Simulation summary

DFT-r2SCAN predicts that double perovskite IrFeCa2O6 has a bulk modulus of 172 GPa.

r2SCAN+rVV10 predicts that Ac3SnSe2 (C2/c) has a bulk modulus of 58 GPa.

DFT-r2SCAN gives BiSnRh2 (P-6m2) a bulk modulus of 138 GPa.

DFT-r2SCAN gives Al3Cu2Ca (P6/mmm) a bulk modulus of 89 GPa.

r2SCAN+rVV10 gives In7Ir2Y (I4/mmm) a bulk modulus of 93 GPa.

r2SCAN+rVV10 gives MnPdF6 (R-3) a bulk modulus of 52 GPa.

DFT-r2SCAN gives scandium chromite (ScCrO3) (R3c) a bulk modulus of 205 GPa.

r2SCAN+rVV10 gives Sn2Cs2Se5 (C2/c) a bulk modulus of 24 GPa.